Simulation summary

We ran PET-OMat-S (machine-learned potential) on V₃W₃Cr₂ [Immm] and found that its V/N is 14.0 Å³ per atom.
We ran HISS on Ca₂Pd₆Ga [C2/m] and found that its V/N is 18.2 Å³ per atom.